First-principles data

r²SCAN run on FrRb₂SbTe₄ [No. 121] finished: electron effective mass m* = 0.56 m0